4H-gold in P6$_3$/mmc, initial structure: P63/mmc | HSE06 (remark: doubtful) | mean magnitude of the group velocity on the Fermi surface 14.72 10⁵ m/s
BaHfSbP in Cm | r2SCAN | DOS near E$_F$ (about ±0.4 eV) 0.214 states/eV per atom | max. Γ phonon freq. (computed cell) 299.6 cm⁻¹ | mixing enthalpy with respect to R$\bar{3}$m BaHfP$_2$ and R$\bar{3}$m BaHfSb$_2$ 38.11 meV atom⁻¹